Computed values

We ran r2SCAN meta-GGA on Ir impurity in AlSc (Pm-3m, No. 221) (rich limits set by the pure elements or spontaneous vacancies, ignoring other compounds) (remark: this method missed its lab check; may not be converged with the cell's size; this route is in doubt) and found that its equilibrium activation energy for diffusion by the Sc vacancy mechanism, relative to its most stable site (Sc-rich limit) is 4.54 eV and its Q (V_Sc mechanism, equilibrium, Al-rich, from the most stable site) is 1.59 eV.